First-principles data

Task: estimate the PBEsol on HSE06 geometries result for a complex of the Si vacancy and C-site F in 4H-carborundum (4H polytype, charge 0, spin 1/2, on the hexagonal site of C and the quasi-cubic site of Si, about C1 symmetry, nucleus: Si with 4 C at 1.83 to 1.90 Å, 1.83 Å from the atom with the most spin, the 2nd highest in isotropic coupling's size of 3 such).
Answer: Voronoi spin population of the atom 0.007 electrons